Calculations on Cs34Sr7S24 (space group P1) with DFT (r2SCAN) yield a mass density of 3.59 g/cm³ and an energy relative to competing phases of 37 meV/atom.
With DFT (r2SCAN), we obtain for orthorhombic CsYMgTe₃ (space group No. 63) a mass density of 4.53 g/cm³, an energy relative to competing phases of -16 meV/atom and an atomization energy per atom of 3.70 eV atom⁻¹.
Calculations on ZrCl3 (space group Cmcm) with r²SCAN+D4 yield a mass density of 3.32 g/cm³. In the lab, ZrCl3 (hexagonal) shows a density of 3 g/cm³.
Calculations on hexagonal RbTaTe₃ (space group No. 194) with r²SCAN+rVV10 yield a mass density of 6.32 g/cm³, an energy relative to competing phases of -5 meV/atom, an atomization energy per atom of 4.02 eV atom⁻¹ and a N(EF) of 0.39 per eV per atom.
With r²SCAN+U, we obtain for Ba4Fe3O10 (space group Cmce) a mass density of 6.31 g/cm³ and a N(EF) of 0.097 per eV per atom.
Calculations on tetragonal CuInGeSe₄ (space group No. 82) with r²SCAN+rVV10 yield a mass density of 5.35 g/cm³, an energy relative to competing phases of -4 meV/atom and an atomization energy per atom of 3.54 eV atom⁻¹.
With DFT (r2SCAN), we obtain for rhombohedral Ce₂N (space group No. 166) a mass density of 6.92 g/cm³, an energy relative to competing phases of 115 meV/atom, an atomization energy per atom of 5.26 eV atom⁻¹ and a N(EF) of 1.28 per eV per atom.
With DFT (r2SCAN), we obtain for tetragonal Zr₆NiSi₂ (space group No. 87) a mass density of 6.38 g/cm³, an energy relative to competing phases of 43 meV/atom, an atomization energy per atom of 5.96 eV atom⁻¹ and a N(EF) of 0.91 per eV per atom.